We ran r²SCAN on Zr₃Si₄C₇ (R3m, no. 160) and found that its atomic volume is 12.9 A^3/atom.